Computed values

According to hybrid DFT (HSE06), a C–Ti defect pair (C<sub>O</sub>–Ti<sub>Hf</sub>) in o-HfO<sub>2</sub> (Pca2<sub>1</sub>) (charge +1, spin 1/2, on the O site with 3 Hf at a mean 2.10 Å, about C1 symmetry, nucleus: Hf with 7 O at 2.09 to 2.27 Å, 3.11 Å from the atom with the most spin) (remark: hardly checked against measurements for such a metal; this charge is never the stable one; the electron may be partly the host's own; the isotropic part lacks core polarization) has a Hf-177 isotropic HFCC of 19.0 MHz and a ¹⁷⁷Hf anisotropic hyperfine parameter b (A∥ = a + 2b) of 1.44 MHz. According to PBEsol on HSE06 geometries, a F–N defect pair (F<sub>O</sub>–N<sub>O</sub>) in HfSiO<sub>4</sub> (I4<sub>1</sub>/amd) (charge +1, spin 1/2, about Cs symmetry, nucleus: Hf with 6 O at 2.05 to 2.24 Å, 1 N at 2.19 Å and 1 F at 2.61 Å, 2.19 Å from the atom with the most spin) (remark: the isotropic part lacks core polarization) has a Hf-177 isotropic HFCC of -20.9 MHz and a ¹⁷⁷Hf anisotropic hyperfine parameter b (A∥ = a + 2b) of -1.05 MHz. At the DD-PBE0 on HSE06 geometries level, a Ta atom occupying a Hf lattice site (Ta<sub>Hf</sub>) in ZrHfO<sub>4</sub> (Pc) (polar orthorhombic phase, Hf and Zr in alternate (001) planes, charge -2, spin 1/2, about C1 symmetry, nucleus: Hf with 7 O at 2.06 to 2.44 Å, 3.13 Å from the atom with the most spin) (remark: hardly checked against measurements for such a metal; this charge is never the stable one; the isotropic part lacks core polarization) shows a Hf-177 isotropic HFCC of 23.8 MHz and a ¹⁷⁷Hf anisotropic hyperfine parameter b (A∥ = a + 2b) of 3.93 MHz.